First-principles data

rev-vdW-DF2//r2SCAN+rVV10 run on bare TiN(100) slab, reaction HfCpCl3 → Hf(C5H5)Cl2* + Cl* (HfCpCl3 = trichloro(cyclopentadienyl)hafnium), 1.16 nm² of surface per supercell (remark: r2SCAN+rVV10 missed its lab check on barriers) finished: surface reaction barrier starting from the adsorbed state = 0.50 eV, apparent barrier (transition state vs. separated reactants) = -1.76 eV
ωB97M-V//r2SCAN+rVV10 run on methylated a-SiO2 slab modeling SiOCH, bearing 2.8 Si-CH3 groups and 1.4 OH groups per nm², reaction OH* + PhCOOH → C7H5O2* + H2O (PhCOOH = benzoic acid), 1.45 nm² of surface per supercell (remark: r2SCAN+rVV10 missed its lab check on barriers; one patch of a glass that a learned potential made; the slab may have a lower form) finished: surface reaction barrier starting from the adsorbed state = 1.02 eV, apparent barrier (transition state vs. separated reactants) = 0.10 eV
r2SCAN+rVV10 run on hydrogen-passivated silicon (110) surface outside the reaction site, reaction GeH3Cl(g) → GeH3* + Cl* (dissociative adsorption) at two bonded surface atoms (bare Si and bare Si), slab model with a 1.25 nm² lateral cell (remark: this method missed its lab check on barriers) finished: barrier height referenced to the adsorbed state = 0.08 eV, apparent activation energy (TS relative to the separated reactants) = -0.45 eV, reverse barrier = 2.36 eV, ΔE‡_overall, largest rise from any state to a subsequent one = 0.08 eV
HSE06-D3(BJ)//r2SCAN+rVV10 run on hydrogen-passivated germanium (110) surface, reaction SiH2Cl2(g) + H* → SiH2Cl* + HCl(g) (exchange with a surface group; the two bonds swap partners) at a surface Ge atom, slab model with a 1.36 nm² lateral cell (remark: not checked against measurements) finished: barrier height referenced to the adsorbed state = 2.12 eV, apparent activation energy (TS relative to the separated reactants) = 1.75 eV, reverse barrier height with respect to the products in their adsorbed state = 1.57 eV, overall barrier height, largest energy difference between any state and a later, higher one, counting desorption = 2.12 eV
HSE06-D3(BJ)//r2SCAN+rVV10 run on a-TiO2 with a surface OH coverage of 4.1 per nm², reaction Ru(acac)3 → Ru(acac)2* + acac* (Ru(acac)3 = tris(acetylacetonato)ruthenium), 1.46 nm² of surface per supercell (remark: r2SCAN+rVV10 missed its lab check on barriers; a lower, reacted state exists; one patch of a glass that a learned potential made) finished: surface reaction barrier starting from the adsorbed state = 1.53 eV
HSE06-D3(BJ)//r2SCAN+rVV10 run on clean InP(001)-2×4 with mixed dimers, reaction PH2C(CH3)3(g) → PHC(CH3)3* + H* (dissociative adsorption; PHC(CH3)3 goes to the In atom and H to the P atom) at the two atoms of one dimer (bare In and bare P), 2.77 nm² cell (remark: r2SCAN+rVV10 missed its lab check on barriers) finished: barrier height referenced to the adsorbed state = 1.22 eV, apparent activation energy (TS relative to the separated reactants) = 0.02 eV, reverse barrier = 1.01 eV
r2SCAN+rVV10 run on bare GaN(11-20), reaction Si (adatom) + Ga (top layer) → Si (top layer) + Ga (adatom) (an adatom's exchange into the top layer), slab model with a 1.14 nm² lateral cell (remark: not checked against measurements; its electronic state is in doubt) finished: activation energy barrier (Ea) = 0.90 eV, reverse barrier = 3.05 eV
HSE06-D3(BJ)//r2SCAN+rVV10 run on H-terminated Si(001)-(2×1) with one Sb atom in the nearest equivalent surface site not bonded to the reaction site, reaction H* + H* → H2(g) (recombinative desorption) at the two atoms of one dimer (Si-H and Si-H), hydrogen-free antimony atom, 2.36 nm² lateral cell (remark: r2SCAN+rVV10 missed its lab check on barriers) finished: activation energy barrier (Ea) = 2.64 eV, reverse barrier height with respect to the products in their adsorbed state = 0.53 eV
RPBE//r2SCAN+rVV10 run on H/AlN(0001), reaction Mg(C5H5)2(g) + H* → MgC5H5* + C5H6(g) (exchange with a surface group; the molecule's C atom bonds to the surface group's H atom, and the rest of the molecule stays on the surface) at a surface Al atom, 0.75 ML H coverage, 1.00 nm² surface cell (remark: not checked against measurements) finished: activation barrier from an intermediate = 1.93 eV, apparent activation energy (TS relative to the separated reactants) = 1.58 eV
HSE06-D3(BJ)//r2SCAN+rVV10 run on H-covered Si0.5Ge0.5(100) surface (2×1, 1 H on each dimer atom), etch step (*Ge)(*GeH)(*Si)Si(OH) + H2O(g) → (*Ge)(*GeH)Si(OH)2 + *SiH (H2O breaking the Si-Si back bond), Si site with initial bond lengths Si–O 1.66 Å, Si–Si 2.36 Å, Si–Ge 2.40 and 2.47 Å, cleavage of the 2.36 Å bond, 1.22 nm² surface cell (remark: r2SCAN+rVV10 missed its lab check on barriers; one random arrangement of the alloy) finished: E_act (adsorbed reactants → TS) = 1.61 eV, E(TS) − E(separated reactants) = 1.12 eV, reverse barrier = 1.46 eV
rev-vdW-DF2//r2SCAN+rVV10 run on adsorbate-free Cu(111), reaction MoOCl4 → MoOCl3* + Cl* (dissociative adsorption), slab model with a 0.88 nm² lateral cell (remark: r2SCAN+rVV10 missed its lab check on barriers; a higher saddle may lie on the way; the saddle covers only a later part of the step) finished: energy barrier measured from the start of the path = 0.02 eV, apparent activation energy (TS relative to the separated reactants) = -2.13 eV, reverse barrier = 0.05 eV
ωB97M-V//r2SCAN+rVV10 run on a-Al2O3 with a surface OH coverage of 7.2 per nm², reaction HexSH → C6H13S* + H* (by S-H scission; HexSH = hexanethiol), 1.11 nm² of surface per supercell (remark: r2SCAN+rVV10 missed its lab check on barriers; crowded by its periodic images; one patch of a glass that a learned potential made; the slab has a lower form) finished: surface reaction barrier starting from the adsorbed state = 0.94 eV
r2SCAN+rVV10 run on hydroxylated rutile SnO2(110) with 4.7 terminal OH and 4.7 bridging OH per nm², reaction O-H* + Sn(NMe2)4 → O-Sn(NMe2)3* + HNMe2 (first ligand exchange), slab model with a 1.29 nm² lateral cell (remark: this method missed its lab check on barriers; a barrierless path may exist; sensitive to the slab's thickness) finished: barrier height referenced to the adsorbed state = 0.10 eV, apparent activation energy (TS relative to the separated reactants) = -0.99 eV
r2SCAN+rVV10 run on hydroxylated monoclinic ZrO2(-111), with 4.5 bridging OH per nm², reaction O-H* + Hf(MeCp)2Me2 → O-Hf(MeCp)2Me* + CH4 (Hf(MeCp)2Me2 = dimethylbis(methylcyclopentadienyl)hafnium), 1.33 nm² cell (remark: this method missed its lab check on barriers; a lower path may exist) finished: surface reaction barrier starting from the adsorbed state = 0.48 eV, apparent barrier (transition state vs. separated reactants) = -0.64 eV
r2SCAN+rVV10 run on otherwise clean 2×1-reconstructed Si(001) with one P atom at the closest like top site that shares no bond with the site, reaction SiH3* → SiH2* + H* (decomposition of an adsorbed fragment; the group's H moves to a surface Si atom that is three or more bonds from its site, and its Si atom bonds to a surface Si atom that is two bonds from its site) at the two atoms of one dimer (Si-SiH3 and Si-H), slab model with a 2.36 nm² lateral cell (remark: this method missed its lab check on barriers; a bare dimer is flat rather than buckled in some state) finished: activation energy barrier (Ea) = 0.92 eV, reverse barrier = 1.60 eV
rev-vdW-DF2 on r2SCAN+rVV10 geometries run on amorphous phase of Ta2O5, reaction Ta-O + H2O → Ta-OH + H-O of one molecule with one Ta-O bond, single site chosen for a low-energy product: bond length 1.92 Å, Ta under attack with 6 O neighbors, departing O with 2 Ta neighbors and a bond angle of 143° (remark: barely checked against measurements; a learned potential made the glass; other bonds change too; probably about 0.2 eV too low, to judge by coupled cluster on molecules; the search is unsure in glasses with a metal; includes the molecule's move from another atom, where it may react more easily; the attacked bond doesn't fully break) finished: ETS − E(lowest state of the molecule beside the bond) = 1.26 eV
RPBE//r2SCAN+rVV10 run on hydroxylated β-Ga2O3(010), with 5.8 terminal OH and 5.8 bridging OH per nm², reaction O-H* + Hf(NEtMe)4 → O-Hf(NEtMe)3* + HNEtMe (first ligand exchange), 1.37 nm² cell (remark: r2SCAN+rVV10 missed its lab check on barriers; a barrierless path may exist; a lower path may exist) finished: barrier height referenced to the adsorbed state = 0.27 eV, apparent activation energy (TS relative to the separated reactants) = 1.42 eV, reverse barrier height with respect to the products in their adsorbed state = 0.76 eV, overall barrier height, largest energy difference between any state and a later, higher one, counting desorption = 1.42 eV
rev-vdW-DF2//r2SCAN+rVV10 run on NH2/NH-terminated β-Si3N4(0001) (6.0 NH2/nm², 6.0 NH/nm²), etch step (*N)2(*NH)SiF + HF(g) + H2O(g) → (*N)2SiF2···*NH2 + H2O(g) (HF adding across the Si-N back bond (to *NH), with H2O as the proton's relay; biaxially strained by +4%), simulation box with 1.62 nm² in-plane area (remark: r2SCAN+rVV10 missed its lab check on barriers; the saddle covers only part of the step) finished: E_act (adsorbed reactants → TS) = 1.11 eV, E(TS) − E(separated reactants) = -0.05 eV, energy barrier for the back reaction from the adsorbed product complex = 0.50 eV, overall activation barrier including desorption (largest uphill energy difference from any state to a later one) = 1.18 eV
HSE06-D3(BJ)//r2SCAN+rVV10 run on clean Si0.75Ge0.25(001)-2×1, strained to the lattice of Si (−1.0%), reaction SiH4(g) → SiH3* + H* (dissociative adsorption) at the two atoms of one dimer (bare Ge and bare Ge), 2.36 nm² cell (remark: r2SCAN+rVV10 missed its lab check on barriers; one random arrangement of the alloy) finished: barrier height referenced to the adsorbed state = 0.70 eV, apparent activation energy (TS relative to the separated reactants) = 0.19 eV, reverse barrier = 1.85 eV, ΔE‡_overall, largest rise from any state to a subsequent one = 0.70 eV
ωB97M-V//r2SCAN+rVV10 run on a-HfO2 with a surface OH coverage of 6.7 per nm², reaction C2H5S* → C2H4 + S* + H* at a full inhibitor layer of ethanethiol (bound by EtSH + OH* → C2H5S* + H2O; 3.3 per nm²), 1.19 nm² of surface per supercell (remark: r2SCAN+rVV10 missed its lab check on layers' densities and losses; one patch of a glass that a learned potential made; the reference surface relaxed to a lower form) finished: kinetic barrier = 2.43 eV, reaction energy ΔE, products in the adsorbed state = 1.29 eV, reaction energy to the separated products = 1.74 eV, gaseous product desorption energy = 0.46 eV
ωB97M-V//r2SCAN+rVV10 run on otherwise bare GaN(11-20), reaction NH3(g) + CH3* → NH2* + CH4(g) (exchange with a surface group; the molecule's H atom bonds to the surface group's C atom, and the rest of the molecule stays on the surface) at a surface Ga atom, adjacent N-H group, surface supercell of 1.14 nm² (remark: not checked against measurements; the products lie above the transition state; the saddle covers only part of the step) finished: barrier height referenced to the adsorbed state = 1.96 eV, apparent activation energy (TS relative to the separated reactants) = 0.17 eV, overall barrier height, largest energy difference between any state and a later, higher one, counting desorption = 2.06 eV
optB88-vdW//r2SCAN+rVV10 run on bare Mo(110), reaction [C6H5N]H* + MoOF4 → [C6H5N]MoOF3* + HF at a full inhibitor layer of aniline (bound by aniline → C6H6N* + ½ H2; 2.6 per nm²), 1.54 nm² cell (remark: not checked against measurements; its electronic state is in doubt; the adsorbed precursor is ionized, so this holds only at about one per cell) finished: surface reaction barrier starting from the adsorbed state = 1.97 eV
HSE06-D3(BJ)//r2SCAN+rVV10 run on clean Si(001)-(2×1) surface with As as the topmost atomic layer, reaction Sb (adatom) + As (top layer) → Sb (top layer) + As (adatom) (an adatom's exchange into the top layer), slab model with a 2.36 nm² lateral cell (remark: not checked against measurements; a lower path may exist; its electronic state is in doubt) finished: activation energy barrier (Ea) = 1.61 eV, reverse barrier = 0.32 eV
PBE0-D3(BJ) on r2SCAN+rVV10 geometries run on amorphous Si28B24N54C8H10 cell representing SiBCN with 8 at.% H, reaction B-N + H2 → B-H + H-N of one molecule with one B-N bond, reaction at the bond whose TS lies lowest of those examined (remark: barely checked against measurements; the glass is a bond-switching model; this glass's gap and easiest reactions may be those of defects; probably about 0.2 eV too low, to judge by coupled cluster on molecules) finished: ETS − E(lowest state of the molecule beside the bond) = 0.82 eV
HSE06-D3(BJ)//r2SCAN+rVV10 run on H-covered 4H-SiC(0001), reaction SiHCl(g) + H* → SiH2Cl* (insertion in a surface bond) at a surface Si atom, 0.98 nm² cell (remark: not checked against measurements) finished: barrier height referenced to the adsorbed state = 0.14 eV, apparent activation energy (TS relative to the separated reactants) = -0.49 eV, reverse barrier = 1.72 eV
rev-vdW-DF2//r2SCAN+rVV10 run on clean Ge(001) 2×1, reaction GeH4(g) → GeH3* + H* (dissociative adsorption; GeH3 goes to the Sn atom and H to the Ge atom) at the two atoms of one dimer (bare Ge and bare Sn), slab model with a 2.56 nm² lateral cell (remark: r2SCAN+rVV10 missed its lab check on barriers; the saddle covers only part of the step) finished: barrier height referenced to the adsorbed state = 0.48 eV, apparent activation energy (TS relative to the separated reactants) = 0.18 eV
RPBE//r2SCAN+rVV10 run on Ag(111) with 3.5 Cl per nm² on its terrace, etch step *AgCl + *Cl → AgCl2(g) (the Ag is an adatom, and takes Cl from the terrace), 1.15 nm² cell (remark: not checked against measurements) finished: forward activation energy = -0.01 eV
r2SCAN+rVV10 run on fluorinated w-ZnO(10-10) (11.9 F/nm²), ligand transfer F* + SiBr4 → Br* + SiFBr3, which hands Br to a top Zn atom (originally bonded to 4 F and 1 O), periodic surface cell, 1.34 nm² in area (remark: this method missed its lab check on barriers; the surface is metastable, as it has a lower form) finished: E(TS) − E(adsorbed state) = 0.38 eV, energy of the transition state relative to the isolated reactants = -0.22 eV, energy barrier of the back reaction from the adsorbed products = 1.59 eV, maximum energy climb along the path through desorption, from any state to a later one = 0.56 eV
r2SCAN+rVV10 run on amorphous phase of CaMgSi2O6, reaction Mg-O + H2O → Mg-OH + H-O of one molecule with one Mg-O bond, at one 2.02 Å bond picked for a low transition state and for a low product, with the attacked Mg bonded to 5 O, and the leaving O to 1 Si, 1 Mg and 1 Ca at angles of 88° and 118° to the bond (remark: barely checked against measurements; a learned potential made the glass; other bonds change too; probably about 0.2 eV too low, to judge by coupled cluster on molecules; the search is unsure in glasses with a metal; includes the molecule's move from another atom, where it may react more easily; the attacked bond doesn't fully break) finished: ETS − E(lowest state of the molecule beside the bond) = 0.32 eV
RPBE//r2SCAN+rVV10 run on hydrogen-passivated germanium (111) surface, reaction Cl(g) + H* → HCl(g) (abstraction by a radical) at a surface Ge atom, slab model with a 1.25 nm² lateral cell (remark: r2SCAN+rVV10 missed its lab check on barriers) finished: barrier height referenced to the adsorbed state = 0.31 eV, apparent activation energy (TS relative to the separated reactants) = -1.12 eV, reverse barrier height with respect to the products in their adsorbed state = 0.73 eV
RPBE//r2SCAN+rVV10 run on bare NiAl(110) slab, reaction aniline → NHPh* + H* (by N-H scission), 0.92 nm² of surface per supercell (remark: r2SCAN+rVV10 missed its lab check on barriers) finished: surface reaction barrier starting from the adsorbed state = 0.88 eV, apparent barrier (transition state vs. separated reactants) = 0.87 eV
r2SCAN+rVV10 run on bare tungsten(110), reaction [C5H7O2]* + MoF6 → F* + [C5H7O2]MoF5* at a full inhibitor layer of acetylacetone (enol) (bound by Hacac → C5H7O2* + ½ H2; 2.7 per nm²), 1.48 nm² of surface per supercell (remark: not checked against measurements; from a constrained structure, not a true saddle; its electronic state is in doubt; the adsorbed precursor is ionized, so this holds only at about one per cell) finished: surface reaction barrier starting from the adsorbed state = 0.90 eV